- gaseous SnMe3, name: trimethyltin: ωB97X-D3(BJ) Hirshfeld charge on the Sn atom 0.37 e, Hirshfeld charge on each methyl ligand -0.12 e, Hirshfeld spin population on the Sn atom 0.73, Hirshfeld spin population on each methyl ligand 0.09
- gaseous SnBrI2⁺, singlet, cation of: bromodiiodotin: ωB97X-D3(BJ) Hirshfeld charge on the Sn atom 0.58 e, Hirshfeld charge on the Br atom 0.05 e, Hirshfeld charge on each I atom 0.18 e
- gaseous SnMe2Br⁻, singlet, anion of: bromodimethyltin: ωB97X-D3(BJ) Hirshfeld charge on the Sn atom 0.01 e, Hirshfeld charge on each methyl ligand -0.29 e, Hirshfeld charge on the Br atom -0.43 e
- gaseous SnCl4(OH2), name: aquatetrachlorotin: ωB97X-D3(BJ) Hirshfeld charge on the Sn atom 0.53 e, least positive Hirshfeld charge on one Cl atom -0.19 e, most positive Hirshfeld charge on one Cl atom -0.16 e, Hirshfeld charge on the aqua ligand 0.16 e
- gaseous Sn(iPr)⁺, singlet, cation of: isopropyltin: ωB97X-D3(BJ) Hirshfeld charge on the Sn atom 0.84 e, Hirshfeld charge on the isopropyl ligand 0.16 e
- gaseous SnI3, name: tin triiodide: ωB97X-D3(BJ) Hirshfeld charge on the Sn atom 0.29 e, Hirshfeld charge on each I atom -0.10 e, Hirshfeld spin population on the Sn atom 0.47, Hirshfeld spin population on each I atom 0.17
- gaseous SnH(OMe)3, name: hydridotrimethoxotin: ωB97X-D3(BJ) Hirshfeld charge on the Sn atom 0.72 e, Hirshfeld charge on the lone H on the central Sn -0.05 e, least positive Hirshfeld charge on one methoxo ligand -0.23 e, most positive Hirshfeld charge on one methoxo ligand -0.22 e
- gaseous Sn(SH)⁻, triplet, anion of: (sulfanyl)tin: ωB97X-D3(BJ) Hirshfeld charge on the Sn atom -0.58 e, Hirshfeld charge on the sulfanyl ligand -0.42 e, Hirshfeld spin population on the Sn atom 1.86, Hirshfeld spin population on the sulfanyl ligand 0.14
- gaseous SnMe3(NCO)⁻, doublet, anion of: (isocyanato)trimethyltin: ωB97X-D3(BJ) Hirshfeld charge on the Sn atom 0.35 e, least positive Hirshfeld charge on one methyl ligand -0.27 e, most positive Hirshfeld charge on one methyl ligand -0.22 e, Hirshfeld charge on the isocyanato ligand -0.63 e, Hirshfeld spin population on the Sn atom 0.57, lowest Hirshfeld spin population on one methyl ligand 0.04
- gaseous SnBr2I, name: dibromoiodotin: ωB97X-D3(BJ) Hirshfeld charge on the Sn atom 0.37 e, Hirshfeld charge on each Br atom -0.15 e, Hirshfeld charge on the I atom -0.07 e, Hirshfeld spin population on the Sn atom 0.51, Hirshfeld spin population on each Br atom 0.14, Hirshfeld spin population on the I atom 0.21
- gaseous Sn(O)Me2⁻, doublet, anion of: dimethyloxotin: ωB97X-D3(BJ) Hirshfeld charge on the Sn atom 0.15 e, Hirshfeld charge on the O atom -0.63 e, Hirshfeld charge on each methyl ligand -0.26 e, Hirshfeld spin population on the Sn atom 0.49, Hirshfeld spin population on the O atom 0.31, Hirshfeld spin population on each methyl ligand 0.1
- gaseous SnFI2⁻, singlet, anion of: fluorodiiodotin: ωB97X-D3(BJ) Hirshfeld charge on the Sn atom 0.15 e, Hirshfeld charge on the F atom -0.38 e, Hirshfeld charge on each I atom -0.39 e
- gaseous SnCl2(NH3)⁺, doublet, cation of: amminedichlorotin: ωB97X-D3(BJ) Hirshfeld charge on the Sn atom 0.69 e, Hirshfeld charge on each Cl atom -0.07 e, Hirshfeld charge on the ammine ligand 0.44 e, Hirshfeld spin population on the Sn atom 0.59, Hirshfeld spin population on each Cl atom 0.17, Hirshfeld spin population on the ammine ligand 0.07
- gaseous SnFBr2⁺, singlet, cation of: dibromofluorotin: ωB97X-D3(BJ) Hirshfeld charge on the Sn atom 0.90 e, Hirshfeld charge on the F atom -0.20 e, Hirshfeld charge on each Br atom 0.15 e